Calculated properties

[GW (G0W0 from PBEsol)] Mg2SnGeO6 in R3, no. 146: theoretical bandgap energy = 4.93 eV